At the HSE level, a Ti-for-In substitution in bixbyite indium oxide (In site with C2 symmetry, charge state +1) shows a nearest-neighbor Ti–O distance (2 O atoms) of 1.93 Å, a stretching force constant between titanium and each of its 2 nearest oxygen atoms of 5.2 eV/Å², a Ti–O distance (3rd to 4th nearest O atoms) of 1.97 Å, a Ti–O stretching force constant for the 3rd to 4th nearest O atoms of 3.6 eV/Å², a d(Ti–O) for the 5th–6th nearest O atoms of 2.15 Å and a Ti–O stretching force constant for the 5th to 6th nearest O atoms of 0.0 eV/Å². At the RPBE//rev-vdW-DF2 level, N2H4(ad) → 2 NH2(ad) on Ru(0001) (NH precoverage: 5.9 nm⁻²) (lateral cell area: 1.02 nm²) (remark: the layer rearranges into a lower form than its reference) shows an ETS − E(separately adsorbed products) of 1.97 eV. According to LC-ωPBE-D3(BJ)/SMD//B3LYP-D4 with no outer waters, the aqueous conversion of [Cu(C3H4N2)(OH)(H2O)3]⁺ (square pyramidal, doublet, ligand bound by 1 ring N, protonated at ring N) to [Cu(C3H4N2)(OH)(H2O)4]⁺ (octahedral, doublet, ligand bound by 1 ring N, protonated at ring N) (balanced by liquid water; ligand, in any protonation state: pyrazole) (remark: not checked against measurements) has a standard Gibbs free energy change at 25 °C of 12.5 kJ mol⁻¹. According to ωB97M-V/SMD//B3LYP-D4 with 12 explicit outer waters plus a DLPNO-CCSD(T) correction found without them, the aqueous complexation equilibrium CrO3(OH)⁻ + H⁺ + Cl⁻ = CrO3Cl⁻ + H2O (remark: not checked against measurements, and ωB97M-V/SMD's mean absolute error on binding constants is 1.8 log units; a large T1 diagnostic) has a log K value for the reaction at 25 °C of 2.5. According to r²SCAN, a Be–H defect pair (Be_C–H_i) in cubic diamond (carbon) (charge -1, Cs symmetry, local vibrational mode: the 2nd highest of 3) has a wave number within the harmonic approximation of 2085 cm⁻¹, an ω_harm (defect H → D) of 1628 cm⁻¹ and a harmonic frequency with ¹³C replacing one ¹²C atom 1.12 Å from the defect's H of 2075 cm⁻¹. At the HSE level, a Cr-for-Al substitution in alpha-alumina (R-3c) (lowest formation energy configuration for each q) (remark: not checked against measurements) shows a relaxation volume in charge state 0 of 3.1 Å3. According to LAK on r2SCAN geometries, a Zn atom (bonded to 4 O; 1.66 Å from the defect) at an O vacancy (charge 0; the missing O was bonded to 1 In and 3 Zn; nearest metals Zn at 1.7 Å, Zn at 1.9 Å, In at 2.0 Å, Zn at 2.5 Å and Ga at 3.5 Å) in amorphous-phase InGaZnO4 (remark: such values missed their lab check; a learned potential made the glass; it may ionize in a larger cell) has a ⁶⁷Zn quadrupolar coupling constant C_Q of -16.9 MHz. At the r2SCAN+rVV10 level, a C atom (in C6H15O3Si; bonded to 3 H and C; 5.3 Å above the adsorbate-free surface's top heavy atom; one of 2 alike) of reacted Si(OEt)4 (split into C6H15O3Si (on Ir and O) and C2H5O (on Ir)) on Ir(111) slab with a p(2×2) array of O adatoms in threefold fcc positions (¼ monolayer) (areal coverage of 0.98 per square nanometer) (remark: other products may be lower) shows a d_C-H of 1.09 Å and a bonded C–C distance of 1.51 Å.